Calculated properties

According to transition-state theory on HSE06-D3(BJ)//r2SCAN+rVV10, the reaction [C6H6N]* + Hf(NO3)4 → NO3* + [C6H6N]Hf(NO3)3 at a full inhibitor layer of aniline (bound by aniline + OH* → C6H6N* + H2O; 4.2 per nm²) on amorphous HfO2 surface bearing 6.7 OH groups per nm² (cell footprint 1.19 nm², gas pressure set to 10 Pa) (remark: not checked against measurements; from a constrained structure, not a true saddle; one patch of a glass that a learned potential made; the true top may be higher; with estimated vibrations) has a log10 of the net rate per site in s⁻¹, ignoring competing reactions (150 °C) of -19.0, a log10 of the net rate per site in s⁻¹, ignoring competing reactions (250 °C) of -16.1 and a log10 of the net rate per site in s⁻¹, ignoring competing reactions (350 °C) of -14.1. According to transition-state theory on r2SCAN+rVV10, tricarbonyl(trimethylenemethane)ruthenium adsorbed on a full inhibitor layer of imidazole (bound by imidazole → C3H3N2* + ½ H2; 6.1 per nm²), less one molecule per cell, on bare Cu(111) surface (1.48 nm² of surface per supercell) (remark: not checked against measurements; with estimated vibrations) has a Arrhenius activation energy of molecular desorption (250 °C) of 0.48 eV, a log10 of the prefactor of molecular desorption in s⁻¹ (250 °C) of 17.6, a log10 of the rate constant of molecular desorption in s⁻¹ (150 °C) of 11.8 and a log10 of the rate constant of molecular desorption in s⁻¹ (250 °C) of 12.9. At the transition-state theory on HSE06-D3(BJ)//r2SCAN+rVV10 level, the reaction Si-H* + HfCp(NMe2)3 → Si-NMe2* + HfH(C5H5)(NMe2)2 (HfCp(NMe2)3 = (cyclopentadienyl)tris(dimethylamido)hafnium) on H-passivated 4H-SiC(0001) with one H atom per top-layer Si (cell footprint 0.98 nm², gas pressure set to 10 Pa) (remark: r2SCAN+rVV10 missed its lab check on sticking probabilities; on the hexagonally stacked one of this polytype's two terraces; with estimated vibrations) shows a log10 of the rate constant of the reaction from the adsorbed state in s⁻¹ (250 °C) of -14.6. At the RPBE//r2SCAN+rVV10 level, the reaction C2H5S* → C2H4 + SH* at a full inhibitor layer of diethyl disulfide (bound by Et2S2 → 2 C2H5S*; 2.6 per nm²) on bare Mo(110) surface (1.54 nm² of surface per supercell) (remark: r2SCAN+rVV10 missed its lab check on layers' densities and losses; from a constrained structure, not a true saddle; the saddle may be that of another motion) shows an activation barrier of 1.36 eV. At the rev-vdW-DF2//r2SCAN+rVV10 level, the reaction MoO2Cl2 → MoO2Cl* + Cl* at a full inhibitor layer of butanal (bound by butanal → C4H7O* + ½ H2; 3.8 per nm²) on bare Ru(0001) (1.57 nm² cell) (remark: not checked against measurements) shows a reaction energy (from the separated reactants to the adsorbed products) of -1.18 eV. At the r2SCAN+rVV10 level, the reaction Ru(PhEt)(Et-chd·H)* + H2 → RuH(PhEt)* + Et-chd·H2 on β-Si3N4(0001) with 6.0 OH and 6.0 NH per nm², carrying the product of O-H* + Ru(PhEt)(Et-chd) → O-Ru(PhEt)(Et-chd·H)* (1.50 nm² cell) (remark: the slab has a lower form) shows a length of the new Ru-H bond in the product of 1.54 Å. According to rev-vdW-DF2//r2SCAN+rVV10, the reaction Mo(cht)(CO)3 → C10H7MoO3* + H* (by C-H scission, on the surface's metal atoms; Mo(cht)(CO)3 = tricarbonyl(cycloheptatriene)molybdenum) at a full inhibitor layer of pyridine (bound by pyridine → C5H4N* + ½ H2; 4.5 per nm²), less one molecule per cell, on bare TiN(100) (1.78 nm² cell) (remark: not checked against measurements) has a transition-state energy (relative to the separated reactants) of 2.03 eV and a shift of the transition-state energy by the inhibitor (inhibited less uninhibited surface, each at its best site) of 2.19 eV. At the r2SCAN+rVV10 level, the reaction Ru(tmm)(CO)3 → Ru(tmm)(CO)2* + CO* (Ru(tmm)(CO)3 = tricarbonyl(trimethylenemethane)ruthenium) on W(110) with a (2×1) overlayer of 0.5 ML O in threefold hollow sites (1.13 nm² of surface per supercell) (remark: not checked against measurements) shows a reaction energy (from the separated reactants to the adsorbed products) of -1.45 eV. According to transition-state theory on rev-vdW-DF2//r2SCAN+rVV10 (no better than guessing on published processes), the initial uptake of (benzene)(1,3-cyclohexadiene)ruthenium with no inhibitor on TiN(111) with a full O layer on the sites of the next N layer and one third of the O terminated by H, versus amorphous SiO2 (4.1 OH/nm²) (precursor gas at 10 Pa) (remark: this method missed its lab check on sticking probabilities; first steps on ideal surfaces, not a film's selectivity; one patch of a glass that a learned potential made; the limits are for a further step that takes 1 s or no time; the slab has a lower form; this approach missed its lab check on selectivity; uptake on SiO2 may be too low; uptake on oxidised TiN may be too low) has a lower limit of log10 of the uptake rate on oxidised TiN over that on SiO2 (150 °C) of -13.9, a lower limit of log10 of the uptake rate on oxidised TiN over that on SiO2 (250 °C) of -13.7, a lower limit of log10 of the uptake rate on oxidised TiN over that on SiO2 (350 °C) of -13.6, a upper limit of log10 of the uptake rate on oxidised TiN over that on SiO2 (150 °C) of -7.8, a upper limit of log10 of the uptake rate on oxidised TiN over that on SiO2 (250 °C) of -3.5 and a upper limit of log10 of the uptake rate on oxidised TiN over that on SiO2 (350 °C) of -0.5. At the transition-state theory on r2SCAN+rVV10 level, bis(cyclopentadienyl)ruthenium adsorbed on pristine TiC(100) (cell footprint 1.21 nm², gas pressure set to 10 Pa) (remark: not checked against measurements) shows a log10 of the equilibrium fractional coverage by the intact molecule, ignoring reactions (250 °C) of -6.2. At the HSE06-D3(BJ)//r2SCAN+rVV10 level, the reaction Ru(PhEt)(Et-chd) → Ru(PhEt)* + Et-chd (with further changes of bonds; Ru(PhEt)(Et-chd) = (1-ethyl-1,4-cyclohexadiene)(ethylbenzene)ruthenium) on (101) face of α-cristobalite (SiO2) bearing 4.9 silicon–hydrogen bonds per square nanometer (1.63 nm² of surface per supercell) (remark: r2SCAN+rVV10 missed its lab check on barriers; a lower path may exist; from a constrained structure, not a true saddle) shows an activation barrier (from the adsorbed state) of 1.48 eV and a transition-state energy (relative to the separated reactants) of 0.65 eV. At the optB88-vdW//r2SCAN+rVV10 level, the reaction Hf(MeCp)2Me2 → C14H19Hf* + H* (by C-H scission; Hf(MeCp)2Me2 = dimethylbis(methylcyclopentadienyl)hafnium) on clean C54-TiSi2(001) surface (1.57 nm² of surface per supercell) (remark: not checked against measurements; other bonds change too; the slab has a lower form) shows a reaction energy (from the separated reactants to the adsorbed products) of -0.90 eV. According to optB88-vdW//r2SCAN+rVV10, the reaction [C4H9S]* + HfCl4 → Cl* + [C4H9S]HfCl3 at a full inhibitor layer of butanethiol (bound by BuSH → C4H9S* + ½ H2; 6.5 per nm²), less one molecule per cell, on pristine NiAl(110) (0.92 nm² of surface per supercell) (remark: not checked against measurements; a structure isn't fully relaxed; the reference layer relaxed to a lower form; the top may be a constrained point on the way into the layer) has a transition-state energy (relative to the separated reactants) of 3.11 eV. According to transition-state theory on rev-vdW-DF2//r2SCAN+rVV10, the reaction Ru(dmbd)(CO)2* + H2 → RuH(dmbd)(CO)2* + H* (with that H on an atom that held the fragment) on amorphous MoO3 with 4.1 OH per nm² (a model of molybdenum's native oxide), carrying the product of Ru(dmbd)(CO)3 → Ru(dmbd)(CO)2* + CO (1.46 nm² cell, gas at 10 Pa) (remark: not checked against measurements; from a constrained structure, not a true saddle; its electronic state is in doubt; one patch of a glass that a learned potential made; the adsorbed and transition states count from slightly different forms of the surface; the precursor's own reaction is doubtful; the reference surface relaxed to a lower form; with estimated vibrations) has a Arrhenius activation energy of the reaction from the adsorbed state (250 °C) of 0.59 eV and a log10 of the rate constant of the reaction from the adsorbed state in s⁻¹ (250 °C) of 7.9. At the transition-state theory on r2SCAN+rVV10 level, the reaction C4H10O3P* + H2O → BuPO3H2 + OH* at a full inhibitor layer of butylphosphonic acid (bound by BuPO3H2 + H* → PC4H10O3* + H2; 5.1 per nm²) on Si(100)-(2×1), with one H on each dimer atom (1.18 nm² cell, gas at 10 Pa) (remark: this method missed its lab check on layers' densities and losses) shows a log10 of the net rate per site in s⁻¹, ignoring competing reactions (150 °C) of -6.9, a log10 of the net rate per site in s⁻¹, ignoring competing reactions (250 °C) of -5.5, a log10 of the net rate per site in s⁻¹, ignoring competing reactions (350 °C) of -4.6 and a log10 of the net rate per site in s⁻¹, ignoring competing reactions (450 °C) of -3.9. According to transition-state theory on r2SCAN+rVV10, the reaction O-H* + Ru(EtCp)2 → O-Ru(EtCp)* + EtCpH (Ru(EtCp)2 = bis(ethylcyclopentadienyl)ruthenium) on model ruthenium native oxide, disordered RuO2 on Ru(0001), OH density 3.8 per nm² (cell footprint 1.57 nm², gas pressure set to 10 Pa) (remark: this method missed its lab check on sticking probabilities; a by-product's leaving isn't counted; a lower path may exist; an upper limit; one patch of a glass that a learned potential made; the product can fall back, so it assumes a further step that takes 1 s; with estimated vibrations) has a log10 of the net rate per site in s⁻¹, ignoring competing reactions (150 °C) of -8.8, a log10 of the net rate per site in s⁻¹, ignoring competing reactions (250 °C) of -6.5, a log10 of the net rate per site in s⁻¹, ignoring competing reactions (350 °C) of -5.3 and a log10 of the net rate per site in s⁻¹, ignoring competing reactions (450 °C) of -4.4. According to transition-state theory on r2SCAN+rVV10, tetrakis(dimethylamido)hafnium adsorbed on a full inhibitor layer of pyridine (bound by pyridine → C5H4N* + ½ H2; 4.2 per nm²) on bare Pt(111) surface (1.67 nm² of surface per supercell) (remark: not checked against measurements; with estimated vibrations) has a log10 of the rate constant of molecular desorption in s⁻¹ (150 °C) of 12.0.